r2SCAN+rVV10 predicts that Rb3OsCl8 [P63mc] has a fully spin-polarised energy range at the top of the valence band of 0.16 eV and a width of the fully spin-polarized energy window above the CBM of 2.25 eV. r2SCAN+U predicts that BaTm2NiO5 [Pnma] has a principal EFG component V_zz at the Ba site of 10.5 ×10²¹ V/m², a quadrupole asymmetry parameter for barium of 0.18, a Ba quadrupolar coupling constant C_Q (absolute value) of 59.8 MHz, a highest Ba NQR frequency of 30.1 MHz, a principal EFG component V_zz at the Ni site of 7.18 ×10²¹ V/m² and a quadrupole asymmetry parameter for nickel of 0.00. r2SCAN predicts that orthorhombic ScSi [Cmcm] has an interband ε_2 averaged over 800–2500 nm of 28. r2SCAN predicts that Ir4Ag2B3 [Amm2] has a shear modulus of elasticity of 86.8 GPa, a Young modulus of 230 GPa, a Poisson ratio (ν) of 0.33, a ρ of 15 g/cc, a bulk modulus of 215 GPa and a Ranganathan–Ostoja-Starzewski anisotropy index of 0.91. r2SCAN shifted to the HSE06 gap predicts that cubic LiTcF6 [Fm-3m] has a direct optical absorption coefficient α at λ = 589 nm of 23 per μm and a maximum theoretical PV efficiency for a 0.5-micrometer-thick absorber (direct absorption only) of 7.7 %. r2SCAN+rVV10 predicts that USnTe [P4/nmm] has a L* of 66, a color coordinate a* of 5, a yellowness (b*) of -1 and a C* of 5. r2SCAN predicts that ScCrAs2 [R-3m] has a magnetization M of 0.72 Bohr magnetons per atom. r2SCAN gives orthorhombic Sr3CaMg3 [Cmmm] a ratio of absorption cross-section to particle volume for a small sphere suspended in water at wavelengths of 400 to 700 nm of 45 μm²/μm³ and a ratio of absorption cross-section to particle volume for a small sphere suspended in water at wavelengths of 700 to 1350 nm of 7.1 μm²/μm³. r2SCAN predicts that monoclinic FePtCu [P21/m] has a N(E_F) with SOC of 0.46 per eV per atom and a SOC-corrected cohesive energy of 4.71 eV per atom. r2SCAN predicts that monoclinic Cs2GaH3P4O14 [P21/c] has a shear modulus of elasticity of 17.2 GPa, a Young modulus of 43.4 GPa, a Poisson ratio (ν) of 0.26, a ρ of 3.36 g/cc, a bulk modulus of 28.8 GPa and a Ranganathan–Ostoja-Starzewski anisotropy index of 0.83. r2SCAN gives hexagonal Ca2Pd7Al12 [P-6] an interband ε_2 at 0.5 eV of 80, an interband ε_2 at 0.75 eV of 42, an interband ε_2 at 1 eV of 34, an interband ε_2 at 1.25 eV of 30, an interband ε_2 at 1.5 eV of 25 and an interband ε_2 at 2 eV of 18. r2SCAN gives orthorhombic Ir2PdZn8 [Cmmm] an interband ε_2 at 3 eV of 9.9 and an interband ε_2 at 5 eV of 7.2. r2SCAN predicts that orthorhombic RbCuScS3 [Cmcm] has an average volume per atom of 23.0 Å^3/atom. r2SCAN predicts that rhombohedral Ag3Al4 [R-3m] has a free-carrier plasma frequency of 7.16 eV, a square root of the mean-square Fermi velocity of 10.6 ×10⁵ m/s, a product of electrical resistivity ρ and carrier mean free path λ of 10.9 ×10⁻¹⁶ Ω m², a lowest free-carrier plasma energy of 5.77 eV, a Drude plasma energy (maximum over directions) of 7.76 eV and a ρλ product along the best axis of 9.64 ×10⁻¹⁶ Ω m². r2SCAN+U gives SrNiCr2O8 [R-3] an average Sr Bader charge of 1.71 e, an average Ni Bader charge of 1.46 e, an average Cr Bader charge of 2.17 e and an average O Bader charge of -0.94 e. r2SCAN predicts that Ti4Ta2Mo [P-1] has a D(E_F) of 1.25 per eV per atom.